DFT results

formula & space group & experiment & theory & result \\
\hline
VW & P21/m & - & r2SCAN & V-3d N(EF) per eV per V atom 1.14; W-5d N(EF) per eV per W atom 0.42 \\
tetragonal USbTe & P4/nmm, No. 129 & - & r2SCAN+rVV10 & Fermi-level density of states 0.63 per eV per atom \\
tetragonal Ga₄AgPt₃Y₂ & P-4m2, No. 115 & - & r2SCAN & volume per atom 18.7 Å^3/atom \\
orthorhombic Al₅IrRhLa & Imm2, No. 44 & - & r2SCAN & imaginary part of the interband dielectric function at 0.5 eV 47; imaginary part of the interband dielectric function at 0.75 eV 39; imaginary part of the interband dielectric function at 1 eV 35; imaginary part of the interband dielectric function at 1.25 eV 30; imaginary part of the interband dielectric function at 1.5 eV 21; imaginary part of the interband dielectric function at 2 eV 15 \\
Sr3ZrTi2O9 & C2/m & - & r2SCAN shifted to the HSE06 gap & refractive index in the long-wavelength limit 2.13; electronic contribution to the dielectric constant 4.56; real part of the complex refractive index at 589 nm 2.20; birefringence Δn at long wavelengths 0.006; optical birefringence at 589 nm 0.006; Abbe number 23 \\
monoclinic CdTlRbSe₂ & C2/m, No. 12 & - & r2SCAN+rVV10 & m*_DOS (electrons) 1.6 m_0; CB effective density of states at 300 K 5.3e+19 cm⁻³; spacing of the two lowest CBs 1.05 eV; effective mass of a hole (m*h) 1.2 m_0; density of states effective mass of holes 1.6 m_0; effective density of states at the valence band edge at 300 K 5.2e+19 cm⁻³ \\
monoclinic C₁₃H₁₁N & Pc, No. 7 & - & r2SCAN+rVV10 & volume per atom 9.3 Å^3/atom \\
K2NaIrH6 & Fm-3m & - & r2SCAN shifted to the HSE06 gap+SOC & E_onset (direct absorption, α = 10/μm) 5.27 eV; direct absorption coefficient at 589 nm 0.00 per μm; theoretical maximum power conversion efficiency of a 0.5 μm thick solar cell from direct absorption 0.0 % \\
YZnIn & P-6m2 & - & r2SCAN & reflectance trough wavelength 590 nm; reflectance at the dip 42 % \\
triclinic HgC₂NH₂I₂ & P-1, No. 2 & - & r2SCAN+rVV10 & bulk modulus K 10 GPa \\
orthorhombic Ag₂SbSe₂S & Cmc2₁, No. 36 & - & r2SCAN+rVV10 & Bader partial charge averaged over Ag sites 0.38 e; Bader partial charge averaged over Sb sites 1.07 e; Bader partial charge averaged over Se sites -0.54 e; Bader partial charge averaged over S sites -0.74 e \\
Ni5O6 & C2/m & - & r2SCAN+U & B/G 1.84; longitudinal sound velocity vL 6.82 km/s; speed of sound (transverse waves) 3.83 km/s; average speed of sound 4.26 km/s; Debye temperature 597 K; κ_min 1.8 W/(m·K) \\
orthorhombic PtPd₃Fe₂ & Cmcm, No. 63 & - & r2SCAN & local magnetic moment on Pt 0.38 μB \\
hexagonal SnZnSc₄N₂ & P-6m2, No. 187 & - & r2SCAN & Bader partial charge averaged over Sc sites 1.60 e; Bader partial charge averaged over Zn sites -1.30 e; Bader partial charge averaged over Sn sites -1.11 e; Bader partial charge averaged over N sites -2.00 e \\
monoclinic PtCuF₆ & Cc, No. 9 & - & r2SCAN+U & μ0M 0.12 T \\
rhombohedral Zn₂PdBa & R3m, No. 160 & - & r2SCAN & free-carrier plasma energy without interband screening 4.97 eV; lowest unscreened intraband plasma energy over electric-field directions 3.22 eV; lowest-energy plasmon 6.36 eV; −ε′/ε″ (633 nm) 0.88; fraction of incident sunlight absorbed by an opaque specimen 37 %; daylight transmittance of a 10 nm film 47 % \\
orthorhombic Sn₄Rh₂La & Pnma, No. 62 & - & r2SCAN & D(EF) with spin-orbit interaction 0.31 per eV per atom \\
C8H12IN3 & P-1 & - & r2SCAN+rVV10 & ΔE_hull 191 meV per atom; cohesion energy 4.48 eV per atom; mass per unit volume 1.77 g/cm^3; spin-orbit-corrected formation energy per atom -0.081 eV per atom \\
orthorhombic InAu₄Mg & Cmmm, No. 65 & - & r2SCAN & Au-5d N(EF) per eV per Au atom 0.060; In-5s N(EF) per eV per In atom 0.14; In-5p N(EF) per eV per In atom 0.34 \\
monoclinic Cu₆La₂CaBa₃O₁₃ & Cm, No. 8 & - & r2SCAN & electron effective mass me* along the a direction 0.64 m_0; b-axis electron effective mass 0.77 m_0 \\
TlCoSbCl6 & P312 & - & r2SCAN+U+rVV10 & avg. Bader vol. (Tl) 32.9 Å³; avg. Bader vol. (Co) 10.7 Å³; avg. Bader vol. (Sb) 18.7 Å³; avg. Bader vol. (Cl) 31.8 Å³ \\
monoclinic RhTlF₅ & C2/c, No. 15 & - & r2SCAN shifted to the HSE06 gap & index of refraction for b-polarized light (589 nm) 2.03; refractive index at 589 nm nearly normal to the bc plane 2.12; n (λ = 589 nm, E at 7° to c) 2.13 \\
monoclinic Pt₅Sc₆Ge & P2/m, No. 10 & - & r2SCAN & imaginary part of the interband dielectric function at 3 eV 6.6; imaginary part of the interband dielectric function at 5 eV 16 \\
orthorhombic Ga₂PtSrGe & Imm2, No. 44 & - & r2SCAN & mass per unit volume 8.22 g/cm^3 \\
cubic Ir₂Sc₂O₇ & Fd-3m, No. 227 & - & HSE06 & computed direct gap Eg^dir 1.00 eV \\
monoclinic HgAgI & Pm, No. 6 & - & r2SCAN+SOC & VB spin splitting 30 meV; spin-orbit-induced spin splitting in the conduction band 92 meV \\
monoclinic HoTb₂Rb₃Te₆ & C2/m, No. 12 & - & r2SCAN+rVV10 & hole effective mass along [010] 0.37 m_0; a-axis hole mass mh,a 0.37 m_0; hole effective mass perpendicular to the ab plane 2.5 m_0 \\
rhombohedral PtNaF₆ & R-3, No. 148 & - & r2SCAN & Pt–F nearest-neighbor distance 1.90 Å; Na–F nearest-neighbor distance 2.29 Å \\
tetragonal Zn₂Rh₅SiB₂ & P4/mbm, No. 127 & - & r2SCAN & absorption cross section per particle volume (C_abs/V) for a small sphere immersed in water, 400 to 700 nm 15 μm²/μm³; absorption cross section per particle volume (C_abs/V) for a small sphere immersed in water, 700 to 1350 nm 5.4 μm²/μm³ \\
orthorhombic ThSi & Pnma, No. 62 & density 9.03 g/cm³ (orthorhombic, theoretical density) & r2SCAN & shear modulus G 36.8 GPa; elastic modulus (E) 98.2 GPa; Poisson coefficient 0.33; mass per unit volume 8.86 g/cm^3; bulk modulus B 97.5 GPa; universal elastic anisotropy index 3.1 \\
triclinic C₂₂H₂₀N₄O₆ & P-1, No. 2 & - & r2SCAN+rVV10 & H–N nearest-neighbor distance 1.02 Å; H–O nearest-neighbor distance 1.04 Å; C–H nearest-neighbor distance 1.08 Å; smallest carbon–carbon separation d_min 1.22 Å; C–O nearest-neighbor distance 1.22 Å; C–N nearest-neighbor distance 1.33 Å \\
tetragonal W₇Ti & P4/mmm, No. 123 & - & r2SCAN & volume per atom 15.8 Å^3/atom \\